Within transition-state theory on r²SCAN+rVV10, the reaction [C4H10Si]H* + MoCl5 → [C4H10Si]MoCl4* + HCl at a full inhibitor layer of butylsilane (bound by SiH3(nBu) → SiC4H11* + ½ H2; 5.6 per nm²), less one molecule per cell, on bare (100) face of TiN (at a gas pressure of 10 Pa, in a 1.78 nm² simulation cell) (remark: not checked against measurements; a lower path may exist; from a constrained structure, not a true saddle; other bonds change too; the true top may be higher; with estimated vibrations) is found to have a log10 of the fraction of impinging molecules that react at 400 °C of -21.5.